crystal; symmetry; system; method; remark; result
V2 W3; C2/m; (110) facet, 8.2 Å thick; DFT (PBEsol); -; mean density of states in a window of roughly ±0.2 eV centred on E_F 0.937 states/eV per atom
PdAuCu2Sn2; I4mm; -; DFT (PBE); -; mean density of states in a window of roughly ±0.2 eV centred on E_F 0.328 states/eV per atom
Al1 N2 Nb1; P-3m1; -; DFT-LDA; -; mean density of states in a window of roughly ±0.2 eV centred on E_F 0.278 states/eV per atom
Au2 Cu1 Pt3; C2/m; (100) facet, 8.5 Å thick; DFT (PBEsol); doubtful; mean density of states in a window of roughly ±0.2 eV centred on E_F 0.693 states/eV per atom
Cu1 In1 O2; P3m1; -; DFT (PBEsol); -; "mean density of states in a window of roughly ±0.2 eV centred on E_F 0.428 states/eV per atom; average Fermi velocity 1.947 10⁵ m/s"
CoRu; P4/mmm; -; DFT (PBEsol); -; "mean density of states in a window of roughly ±0.2 eV centred on E_F 1.392 states/eV per atom; average Fermi velocity 4.022 10⁵ m/s; spin polarization ratio near the Fermi energy 14.50 %"
NbGaC2; P-3m1; (11-20) surface, 5.3 Å film; DFT (PBE); -; mean density of states in a window of roughly ±0.2 eV centred on E_F 0.247 states/eV per atom
HfTiN; Pmn21; -; DFT-LDA; -; mean density of states in a window of roughly ±0.2 eV centred on E_F 0.462 states/eV per atom
Au; -; (111)-oriented film, ca. 7 Å thick; DFT-LDA; -; mean density of states in a window of roughly ±0.2 eV centred on E_F 0.319 states/eV per atom
Fe1 S4 Ti2; C2/m; -; r2SCAN meta-GGA; -; mean density of states in a window of roughly ±0.2 eV centred on E_F 0.517 states/eV per atom
NaAlSi; P4/nmm; (100) surface, 6.1 Å film; DFT-LDA; -; mean density of states in a window of roughly ±0.2 eV centred on E_F 0.292 states/eV per atom
Br1 Y1; P-3m1; -; DFT-LDA; -; "mean density of states in a window of roughly ±0.2 eV centred on E_F 1.379 states/eV per atom; average Fermi velocity 2.031 10⁵ m/s"
B1 Co1 Ni1; Ima2; (010) facet, 9.8 Å thick; DFT (PBEsol); -; "mean density of states in a window of roughly ±0.2 eV centred on E_F 0.953 states/eV per atom; spin polarization ratio near the Fermi energy -22.49 %; maximum site-projected spin moment 1.300 μ_B"
Al2 B1 In1 Sb4; R3m; (11-20) facet, 6.3 Å thick; r2SCAN meta-GGA; doubtful; mean density of states in a window of roughly ±0.2 eV centred on E_F 0.146 states/eV per atom
B2 C1 Ni2 Y1; I4/mmm; -; RPBE; -; mean density of states in a window of roughly ±0.2 eV centred on E_F 0.498 states/eV per atom
Al1 C1 Nb1 Ti1; P-3m1; (11-20) facet, 4.6 Å thick; r2SCAN meta-GGA; -; mean density of states in a window of roughly ±0.2 eV centred on E_F 0.645 states/eV per atom